{"compound": "ZrTi5N6", "space_group": "C2/m", "method": "GGA-PBEsol", "distance from zirconium to the closest atom in its first coordination shell [angstrom]": 2.192, "longest Zr–neighbour distance in the first coordination sphere [angstrom]": 2.192}
{"compound": "HfZrO4", "space_group": "Pc", "method": "GGA-PBE", "distance from zirconium to the closest atom in its first coordination shell [angstrom]": 2.035, "longest Zr–neighbour distance in the first coordination sphere [angstrom]": 2.294}
{"compound": "Hf2Zr2Se5Te3", "space_group": "No. 6", "method": "PBE+D3(BJ)", "distance from zirconium to the closest atom in its first coordination shell [angstrom]": 2.667, "longest Zr–neighbour distance in the first coordination sphere [angstrom]": 2.918}
{"compound": "ZrCl4", "space_group": "No. 13", "method": "r2SCAN+D3(BJ)", "distance from zirconium to the closest atom in its first coordination shell [angstrom]": 2.322, "longest Zr–neighbour distance in the first coordination sphere [angstrom]": 2.672}
{"compound": "Zr2TiGeO8", "space_group": "Cm", "method": "r2SCAN meta-GGA", "distance from zirconium to the closest atom in its first coordination shell [angstrom]": 1.968, "longest Zr–neighbour distance in the first coordination sphere [angstrom]": 2.249}
{"compound": "ZrPtS4", "space_group": "No. 10", "method": "PBE+D3(BJ)", "distance from zirconium to the closest atom in its first coordination shell [angstrom]": 2.543, "longest Zr–neighbour distance in the first coordination sphere [angstrom]": 2.553}
{"compound": "Hf5ZrN6", "space_group": "No. 12", "method": "GGA-PBEsol", "distance from zirconium to the closest atom in its first coordination shell [angstrom]": 2.285, "longest Zr–neighbour distance in the first coordination sphere [angstrom]": 2.288}
{"compound": "ZrTa4C5", "space_group": "No. 12", "method": "r2SCAN meta-GGA", "distance from zirconium to the closest atom in its first coordination shell [angstrom]": 2.294, "longest Zr–neighbour distance in the first coordination sphere [angstrom]": 2.303}